DFT results

Crystal & Symmetry & Case & Theory & Remark & ¹⁷⁷Hf Fermi contact hyperfine interaction [MHz] & b(¹⁷⁷Hf) in A∥ = a + 2b [MHz] \\
\hline
monoclinic HfO$_{2}$ & P2$_{1}$/c & substitutional Al on the Hf site, charge +1, spin 1, about C1 symmetry, nucleus: Hf with 7 O at 2.01 to 2.29 Å, 4.08 Å from the atom with the most spin & DD-PBE0 on HSE06 geometries & a lower, rearranged state exists; the isotropic part lacks core polarization & -9.86 & 0.30 \\